An O atom (bonded to 3 In and 1 Ga at 1.84 to 2.36 Å) in amorphous InGaZnO4 (cooled at 270 K/ps) (defect-free, quenched sample 4) was studied in HSE06 on r2SCAN geometries (remark: such values missed their lab check; a learned potential made the glass), where its quadrupole coupling C_Q of ¹⁷O equals 2.71 MHz.